First-principles data

- orthorhombic Cd5Se3Te2 in Imm2: HSE06 V/N 31.4 Å³ per atom
- Zr6AlCrO2 in Amm2: HSE06 V/N 16.7 Å³ per atom
- monoclinic IrNi3B2 in C2/m: r²SCAN V/N 10.2 Å³ per atom
- tetragonal ScZr4N5 in I4/m: GGA-PBEsol V/N 11.6 Å³ per atom